{"formula": "As2 Ge2 Te5", "sg": "P-3m1, No. 164", "case": "antimony at the tellurium position (Sb(Te)) (next to 6 Ge), 1 of 20 replaced", "xc": "LDA", "remark": "doubtful: it includes the strain energy of another functional's geometry", "substitutional energy [eV]": 0.5}
{"formula": "Al1 As5 In4", "sg": "R3m, No. 160", "case": "(11-20) surface plane, 6.4 Å thick layer", "xc": "PBEsol", "calculated direct band gap [eV]": 0.650}
{"formula": "Na3As-type sodium antimonide", "case": "lead at the sodium position (Pb(Na)) (9-fold site), 1 of 18 replaced", "xc": "WC", "calculated maximum gap around the Fermi energy [eV]": 0.594, "calculated energy gap between occupied and unoccupied states [eV]": 0.000, "experiment": "Na3Sb (hexagonal, Na3As type, P63/mmc): band gap = 1.1 eV (n-type)"}
{"formula": "NbWCr2N2", "sg": "P4/nmm", "xc": "PBE", "C33 [GPa]": 503.6, "C44 [GPa]": 75.02, "Poisson's ratio from the Hill-averaged bulk and shear moduli": 0.305, "polycrystalline longitudinal sound velocity [km s⁻¹]": 6.821, "transverse elastic wave velocity in the polycrystal [km s⁻¹]": 3.614, "ΘD (elastic) [K]": 540.9}
{"formula": "Al6 Mo1 Ti1", "sg": "C2/m, No. 12", "xc": "r2SCAN", "DOS near EF (about ±0.4 eV) [states/eV per atom]": 0.251}
{"formula": "As4 Ga4 In1 Sb1", "sg": "R3m, No. 160", "case": "(11-20) surface plane, 8.3 Å thick layer", "xc": "PBEsol", "γ_surf [J/m2]": 0.6}
{"formula": "ZrO2", "sg": "Pca21", "case": "(100) surface, 7.9 Å film", "xc": "HSE06@PBE", "ionization energy [eV]": 8.5}
{"formula": "Pt1 S1 Se3 V1", "sg": "Pm, No. 6", "xc": "PBE+D3(BJ)", "remark": "doubtful", "DOS near EF (about ±0.2 eV) [states/eV per atom]": 0.307, "spin polarization near the Fermi level [%]": 54.38}
{"formula": "Mo1 Se2 Te2 W1", "sg": "P3m1, No. 156", "case": "neutral tellurium-on-selenium antisite defect (Te(Se)) (next to 3 Mo), 24-atom host supercell", "xc": "PBE+D3(BJ)", "mean outward NN displacement Δr around the defect [Å]": 0.052, "maximum host-atom displacement Δr_max [Å]": 0.053}
{"formula": "Hf2WTiO8", "sg": "Cmmm", "case": "neutral O vacancy (next to 2 Hf and 1 Ti), 24-atom cell", "xc": "LDA", "mean outward NN displacement Δr around the defect [Å]": -0.040, "maximum host-atom displacement Δr_max [Å]": 0.132}
{"formula": "Ti1 W2", "sg": "Cmmm, No. 65", "case": "neutral tungsten-on-titanium antisite defect (W(Ti)), 36-atom host supercell", "xc": "r2SCAN", "DOS near EF (about ±0.4 eV) [states/eV per atom]": 0.840}
{"formula": "Fe1 Ru1 V2", "sg": "P4/mmm, No. 123", "case": "(1 1 0) surface plane, 6.2 Å thick layer", "xc": "PBEsol", "mean nearest-neighbour (NN) spacing [Å]": 2.433, "film thickness measured between the outermost atomic centers [Å]": 4.207, "minimum interatomic distance [Å]": 2.287}